Computed values

At the PW91 level, Nb2CN (space group I4/mmm) (remark: doubtful: it includes the strain energy of another functional's geometry) shows an energy difference ΔE with respect to the P4/nmm ordered configuration of -5.909 meV/atom.
According to EAM (force field), PdAu (space group Imm2) has an energy difference ΔE with respect to the P4/nmm ordered configuration of -14.63 meV/atom.
At the PET-OMAD-S (machine-learned potential) level, Ag2IBr (space group Imm2) shows an energy difference ΔE with respect to the P4/nmm ordered configuration of -0.274 meV/atom.